Simulation summary

With LAK on r²SCAN geometries, we obtain for an O atom (bonded to 4 In at 2.08 to 2.28 Å) (the higher in coupling of 2 such) in amorphous In2O3 (defect-free, quenched sample 7) (remark: such values missed their lab check; a learned potential made the glass) an oxygen-17 quadrupolar coupling C_Q of -1.88 MHz. Calculations on an O atom (neighbours Ga at 1.82 Å (which has 4 O), Ga at 1.87 Å (4 O), In at 2.24 Å (6 O); 2.72 Å from the defect) at an O vacancy holding one H (charge +1; as H on metal; the missing O was bonded to 2 Ga and 1 Zn; nearest metals Ga at 1.6 Å, Zn at 2.6 Å, Ga at 2.7 Å, Ga at 2.9 Å and Ga at 3.1 Å) in amorphous In-Ga-Zn oxide (In:Ga:Zn = 1:2:1) with LAK on r²SCAN geometries (remark: such values missed their lab check; a learned potential made the glass) yield an oxygen-17 quadrupolar coupling C_Q of 5.11 MHz and a ηQ of 0.47. Calculations on an O atom (bonded to 3 Ga; 2.82 Å from the defect) at interstitial H (charge +1; as a hydroxyl; nearest metals Ga at 2.4 Å, Ga at 2.7 Å, Ga at 3.1 Å, Ga at 3.3 Å and Ga at 3.3 Å) in amorphous Ga2O3 with r2SCAN (remark: such values missed their lab check; a learned potential made the glass) yield an oxygen-17 quadrupolar coupling C_Q of 6.26 MHz and a ηQ of 0.55. Calculations on an O atom (bonded to 1 In and 2 Ga; 3.91 Å from the defect) at an O vacancy (charge 0; the missing O was bonded to 1 In and 2 Ga; nearest metals Ga at 1.5 Å, In at 1.8 Å, Ga at 2.3 Å, Ga at 3.2 Å and Ga at 3.4 Å) in indium gallium oxide (amorphous, 1 In per 5 Ga) with HSE06 on r²SCAN geometries (remark: such values missed their lab check; a learned potential made the glass) yield an oxygen-17 quadrupolar coupling C_Q of 6.04 MHz. With r2SCAN, we obtain for an O atom (neighbours Ga at 1.86 Å (which has 4 O), In at 2.11 Å (5 O), In at 2.11 Å (6 O); 2.78 Å from the defect) at an O vacancy (charge +2; the missing O was bonded to 3 In and 1 Ga; nearest metals In at 2.4 Å, Ga at 2.5 Å, In at 2.5 Å, In at 2.6 Å and Ga at 3.3 Å) in indium gallium oxide (amorphous, 2 In per 1 Ga) (remark: such values missed their lab check; a learned potential made the glass; includes a lasting rearrangement of the glass) an oxygen-17 quadrupolar coupling C_Q of 5.08 MHz and a ηQ of 0.65. With HSE06 on r²SCAN geometries, we obtain for an O atom (bonded to 2 In and 2 Zn; 3.90 Å from the defect) at interstitial H (charge +1; as a hydroxyl; nearest metals Ga at 2.4 Å, Zn at 2.7 Å, In at 2.7 Å, Ga at 2.8 Å and In at 3.2 Å) in amorphous oxide with a metal composition of In:Ga:Zn = 3:2:1 (remark: such values missed their lab check; a learned potential made the glass) an oxygen-17 quadrupolar coupling C_Q of -1.62 MHz. With HSE06 on r²SCAN geometries, we obtain for an O atom (neighbours Ga at 1.84 Å (which has 5 O), Ga at 2.01 Å (6 O), In at 2.14 Å (5 O), In at 2.33 Å (5 O); 2.84 Å from the defect) at an O vacancy holding one H (charge +1; as H on metal; the missing O was bonded to 4 In; nearest metals In at 2.2 Å, In at 2.4 Å, In at 2.6 Å, In at 2.7 Å and Ga at 2.9 Å) in indium gallium oxide (amorphous, 3 In per 1 Ga) (remark: such values missed their lab check; a learned potential made the glass) an oxygen-17 quadrupolar coupling C_Q of 2.74 MHz and a ηQ of 0.32. Calculations on an O atom (bonded to 4 In at 2.18 to 2.31 Å) in indium gallium oxide (amorphous, 1 In per 2 Ga) (non-defective cell, melt-quench realization 8) with r²SCAN with semicore states (remark: such values missed their lab check; a learned potential made the glass) yield an oxygen-17 quadrupolar coupling C_Q of 4.70 MHz. Calculations on an O atom (bonded to 1 In, 1 Ga and 2 Zn; 3.83 Å from the defect) at interstitial H (charge -1; as a hydroxyl; nearest metals Ga at 2.4 Å, Ga at 2.4 Å, Zn at 2.6 Å, Ga at 3.2 Å and Ga at 3.3 Å) in amorphous InGaZnO₄ quenched at 3 K/ps with HSE06 on r²SCAN geometries (remark: such values missed their lab check; a learned potential made the glass; it may ionize in a larger cell; metals trap two of the electrons, and in HSE06 such forms are almost never as stable as charge +1; the sign means little, as η is near 1) yield an oxygen-17 quadrupolar coupling C_Q of 1.54 MHz. Calculations on an O atom (bonded to 3 Ga; 3.05 Å from the defect) at an O vacancy with one H 4.0 Å away (charge +1; as H on metal; the missing O was bonded to 3 Ga; the metals nearest to the vacant site are Ga at 1.7 Å, Ga at 2.1 Å, Ga at 2.4 Å, Ga at 3.0 Å and Ga at 3.4 Å) in gallium zinc oxide (amorphous, 5 Ga per 1 Zn) with LAK on r²SCAN geometries (remark: such values missed their lab check; a learned potential made the glass; includes a lasting rearrangement of the glass) yield an oxygen-17 quadrupolar coupling C_Q of 5.96 MHz. With r²SCAN with semicore states, we obtain for an O atom (bonded to 4 Zn at 1.97 to 1.98 Å) in indium zinc oxide (amorphous, 1 In per 2 Zn) (non-defective cell, melt-quench realization 5) (remark: such values missed their lab check; a learned potential made the glass) an oxygen-17 quadrupolar coupling C_Q of 1.51 MHz. Calculations on an O atom (of a hydroxyl; neighbours In at 2.25 Å (which has 6 O), In at 2.26 Å (5 O), In at 2.39 Å (6 O); H at 0.988 Å; 0.99 Å from the defect) at interstitial H (charge -1; as a hydroxyl; nearest metals In at 2.6 Å, In at 2.8 Å, In at 2.8 Å, In at 2.8 Å and In at 3.2 Å) in indium zinc oxide (amorphous, 2 In per 1 Zn) with HSE06 on r²SCAN geometries (remark: such values missed their lab check; a learned potential made the glass; it may ionize in a larger cell; metals trap two of the electrons, and in HSE06 such forms are almost never as stable as charge +1; includes a lasting rearrangement of the glass) yield an oxygen-17 quadrupolar coupling C_Q of -4.35 MHz and a ηQ of 0.38. Calculations on an O atom (bonded to 3 In and 1 Zn; 2.87 Å from the defect) at an O vacancy holding one H (charge -1; as H on metal; the missing O was bonded to 3 In; nearest metals In at 2.1 Å, In at 2.2 Å, In at 2.3 Å, Zn at 3.1 Å and Zn at 3.2 Å) in indium zinc oxide (amorphous, 1 In per 1 Zn) with LAK on r²SCAN geometries (remark: such values missed their lab check; a learned potential made the glass; it may ionize in a larger cell; metals trap two of the electrons, and in HSE06 such forms are almost never as stable as charge +1; the sign means little, as η is near 1) yield an oxygen-17 quadrupolar coupling C_Q of 2.01 MHz. Calculations on an O atom (bonded to 4 In; 3.32 Å from the defect) at an O vacancy holding one H (charge +1; as H on metal; the missing O was bonded to 3 In; nearest metals In at 2.0 Å, In at 2.0 Å, In at 2.2 Å, Zn at 3.3 Å and In at 3.6 Å) in indium zinc oxide (amorphous, 5 In per 1 Zn) with LAK on r²SCAN geometries (remark: such values missed their lab check; a learned potential made the glass) yield an oxygen-17 quadrupolar coupling C_Q of 2.95 MHz. Calculations on an O atom (bonded to 2 Ga and 2 Zn; 3.38 Å from the defect) at an O vacancy with one H 2.5 Å away (charge -1; as H on metal; the missing O was bonded to 1 Ga and 2 Zn; the metals nearest to the vacant site are Ga at 1.6 Å, Zn at 1.7 Å, Zn at 2.2 Å, Ga at 2.9 Å and Ga at 3.3 Å) in gallium zinc oxide (amorphous, 1 Ga per 1 Zn) with HSE06 on r²SCAN geometries (remark: such values missed their lab check; a learned potential made the glass; metals trap two of the electrons) yield an oxygen-17 quadrupolar coupling C_Q of -4.50 MHz. Calculations on an O atom (bonded to 4 Zn; 3.21 Å from the defect) at an O vacancy holding two H (charge +2; as one H on metal and a hydroxyl; the missing O was bonded to 1 Ga and 3 Zn; nearest metals Ga at 1.8 Å, Zn at 1.9 Å, Zn at 2.5 Å, Ga at 3.2 Å and Zn at 3.2 Å) in gallium zinc oxide (amorphous, 1 Ga per 5 Zn) with LAK on r²SCAN geometries (remark: such values missed their lab check; a learned potential made the glass) yield an oxygen-17 quadrupolar coupling C_Q of -0.92 MHz. With LAK on r²SCAN geometries, we obtain for an O atom (bonded to 1 In and 2 Ga; to 1 In and 3 Ga without the defect; 2.90 Å from the defect) at an O vacancy (charge +2; the missing O was bonded to 2 In and 1 Ga; nearest metals In at 2.1 Å, In at 2.4 Å, Ga at 2.8 Å, Ga at 3.1 Å and Zn at 3.3 Å) in amorphous In-Ga-Zn oxide (In:Ga:Zn = 2:3:1) (remark: such values missed their lab check; a learned potential made the glass; includes a lasting rearrangement of the glass) an oxygen-17 quadrupolar coupling C_Q of -3.32 MHz. With HSE06 on r²SCAN geometries, we obtain for an O atom (bonded to 1 In, 1 Ga and 1 Zn; 3.98 Å from the defect) at an O vacancy with one H 2.3 Å away (charge -1; as H on metal; the missing O was bonded to 1 Ga and 3 Zn; the metals nearest to the vacant site are Ga at 1.5 Å, Zn at 1.7 Å, Zn at 1.7 Å, Zn at 2.6 Å and In at 3.4 Å) in amorphous oxide with a metal composition of In:Ga:Zn = 1:3:6 (remark: such values missed their lab check; a learned potential made the glass; metals trap two of the electrons, and in HSE06 such forms are almost never as stable as charge +1) an oxygen-17 quadrupolar coupling C_Q of 3.95 MHz. With r2SCAN, we obtain for an O atom (bonded to 4 Zn; 3.73 Å from the defect) at interstitial H (charge -1; as H on metal; nearest metals In at 1.8 Å, Zn at 2.7 Å, In at 2.8 Å, Zn at 2.9 Å and Zn at 2.9 Å) in indium zinc oxide (amorphous, 1 In per 5 Zn) (remark: such values missed their lab check; a learned potential made the glass; usually not the lowest form at this charge; includes a lasting rearrangement of the glass) an oxygen-17 quadrupolar coupling C_Q of 2.17 MHz and a ηQ of 0.71. Calculations on an O atom (bonded to 4 In at 2.07 to 2.22 Å) in amorphous oxide with a metal composition of In:Ga:Zn = 10:1:1 (non-defective cell, melt-quench realization 6) with LAK on r²SCAN geometries (remark: such values missed their lab check; a learned potential made the glass) yield an oxygen-17 quadrupolar coupling C_Q of 2.51 MHz. With r2SCAN, we obtain for an O atom (bonded to 2 Ga and 1 Zn; 3.74 Å from the defect) at interstitial H (charge +1; as a hydroxyl; nearest metals Ga at 2.4 Å, Ga at 2.4 Å, Ga at 2.6 Å, Ga at 2.9 Å and Ga at 2.9 Å) in amorphous Ga-Zn oxide (Ga:Zn = 2:1) (remark: such values missed their lab check; a learned potential made the glass; includes a lasting rearrangement of the glass) an oxygen-17 quadrupolar coupling C_Q of 4.22 MHz and a ηQ of 0.77. Calculations on an O atom (bonded to 2 Ga and 1 Zn at 1.84 to 2.03 Å) in amorphous oxide with a metal composition of In:Ga:Zn = 1:1:2 (non-defective cell, melt-quench realization 8) with LAK on r²SCAN geometries (remark: such values missed their lab check; a learned potential made the glass) yield an oxygen-17 quadrupolar coupling C_Q of 3.65 MHz. With HSE06 on r²SCAN geometries, we obtain for an O atom (bonded to 2 In and 2 Zn; 2.61 Å from the defect) at interstitial H (charge -1; as a hydroxyl; nearest metals Ga at 2.3 Å, Zn at 2.6 Å, Ga at 2.6 Å, In at 2.8 Å and In at 2.8 Å) in amorphous In-Ga-Zn oxide (In:Ga:Zn = 2:1:3) (remark: such values missed their lab check; a learned potential made the glass; metals trap two of the electrons, and in HSE06 such forms are almost never as stable as charge +1; includes a lasting rearrangement of the glass) an oxygen-17 quadrupolar coupling C_Q of -0.80 MHz. With LAK on r²SCAN geometries, we obtain for an O atom (bonded to 3 In and 1 Ga; 3.59 Å from the defect) at an O vacancy holding two H (charge +2; as one H on metal and a hydroxyl; the missing O was bonded to 4 In; nearest metals In at 2.1 Å, In at 2.5 Å, In at 2.6 Å, In at 3.1 Å and In at 3.7 Å) in amorphous oxide with a metal composition of In:Ga:Zn = 3:1:1 (remark: such values missed their lab check; a learned potential made the glass) an oxygen-17 quadrupolar coupling C_Q of 2.24 MHz.